Simulation summary

an isolated pair of neutral B and Rh atoms, lowest electronic state found, head-on collision, by centre-of-mass energy / scalar-relativistic CCSD(T) (remark: not checked against measurements) / distance of closest approach (at 1 eV) 1.264 Å / distance of closest approach (at 3 eV) 1.222 Å / distance of closest approach (at 10 eV) 1.123 Å / distance of closest approach (at 30 eV) 0.978 Å / distance of closest approach (at 100 eV) 0.783 Å / distance of closest approach (at 300 eV) 0.581 Å